formula  symmetry  theory  optical absorption edge at 1 μm⁻¹ (direct transitions only) [eV]  theoretical absorption edge offset above E_g [eV]  optical absorption edge at 10 μm⁻¹ (direct transitions only) [eV]  direct-transition absorption coefficient α(589 nm) [per μm]  ideal solar conversion efficiency of a 0.5 micron thick PV cell without phonon-assisted absorption [%]
C₁₄H₁₂BrClN₂O₄  P2₁, monoclinic  r2SCAN+rVV10 shifted to the HSE06 gap  3.86  0.00  4.71  0.00  0.1
Ra₂NiTe₃O₁₂  R-3m, rhombohedral  r2SCAN+U shifted to the HSE06 gap  3.64  0.82  4.48  0.00  1.4
C₈H₂₁NO₃Se  P-1, triclinic  r2SCAN+rVV10 shifted to the HSE06 gap  6.09  0.01  6.10  0.00  0.0
AlTaO₄  C2/m, monoclinic  r2SCAN shifted to the HSE06 gap  6.11  0.33  6.42  0.00  0.0
BeGeN2  Pna21  r2SCAN shifted to the HSE06 gap  5.08  0.05  5.74  0.00  0.0
KSr(NH₂)₃  P2₁/c, monoclinic  r2SCAN shifted to the HSE06 gap  3.65  0.10  5.79  0.00  0.7
C14H20O5  P21  r2SCAN+rVV10 shifted to the HSE06 gap  5.44  0.01  5.66  0.00  0.0
C₉H₉N₅O₃  Cc, monoclinic  r2SCAN+rVV10 shifted to the HSE06 gap  3.62  0.01  3.76  0.00  0.8
MnSn₂F₁₁  C2, monoclinic  r2SCAN+U shifted to the HSE06 gap  3.07  0.16  6.55  0.00  3.5
CaMg2Ti2O7  Cmc21  r2SCAN shifted to the HSE06 gap  4.27  0.06  4.64  0.00  0.0
La₂OS₂  Pnma, orthorhombic  r2SCAN shifted to the HSE06 gap  3.53  0.45  3.86  0.00  1.5
ordered Rb₀.₅K₁.₅S  P-4m2, tetragonal  r2SCAN+rVV10 shifted to the HSE06 gap  3.52  0.35  4.04  0.00  1.1
RbMgZnBr₅  C2/c, monoclinic  r2SCAN+rVV10 shifted to the HSE06 gap  4.78  0.06  5.47  0.00  0.0
TlHgRhF₆  P312, trigonal  r2SCAN shifted to the HSE06 gap  3.83  0.43  3.90  0.00  0.2
CoCO3  Cmcm  r2SCAN+U shifted to the HSE06 gap  4.75  0.05  5.49  0.00  0.0
Na2C6O6S2Cl4·2H2O  P21/c  r2SCAN+rVV10 shifted to the HSE06 gap  4.05  0.17  4.27  0.00  0.0
KSbO₂  C2/c, monoclinic  r2SCAN shifted to the HSE06 gap  3.39  0.47  4.45  0.00  2.3
GdIrCl₆  C2, monoclinic  r2SCAN+rVV10 shifted to the HSE06 gap  3.82  0.27  4.03  0.00  0.3
ordered Mg₀.₅Hg₀.₅Cl₂  C2/m, monoclinic  r2SCAN+rVV10 shifted to the HSE06 gap  4.15  0.46  4.68  0.00  0.0
KZrVF₇  Pnna, orthorhombic  r2SCAN+U shifted to the HSE06 gap  3.44  0.01  3.50  0.00  1.4
ordered Rb₀.₂₅K₀.₅Li₀.₂₅H  Cmcm, orthorhombic  r2SCAN shifted to the HSE06 gap  4.40  0.06  4.81  0.00  0.0
ZrF₄  Ccce, orthorhombic  r2SCAN+rVV10 shifted to the HSE06 gap  7.95  0.08  8.42  0.00  0.0
K₅AsS₄Br₂  Amm2, orthorhombic  r2SCAN+rVV10 shifted to the HSE06 gap  3.89  0.50  4.35  0.00  0.4
SrNb₃O₇N  Cm, monoclinic  r2SCAN shifted to the HSE06 gap  3.00  0.26  3.58  0.00  3.2